{"formula": "substitutional B at the Mo site 2.3 Å below the Mo/Si-terminated (110) surface of tetragonal MoSi2", "case": "boron relaxes away from the ideal site", "xc": "rev-vdW-DF2", "remark": "metastable, as the impurity lies lower away from the site", "Δz of B from the topmost clean-surface atoms (positive outward) [Å]": -1.05, "off-site relaxation distance of boron [Å]": 1.45, "d_min(B–Si) [Å]": 2.04, "d_min(B–Mo) [Å]": 2.37, "AIM atomic charge q_B [e]": -0.82, "maximum displacement of the host atoms [Å]": 0.85}
{"formula": "subsurface interstitial B under the Ni/Si-terminated NiSi(111) surface", "case": "axes b < a < c, 1.3 B atoms/nm², most stable site up to 2.15 Å deep", "xc": "rev-vdW-DF2", "Δz of B from the topmost clean-surface atoms (positive outward) [Å]": -1.04, "d_min(B–Si) [Å]": 2.00, "d_min(B–Ni) [Å]": 2.06, "AIM atomic charge q_B [e]": -0.97}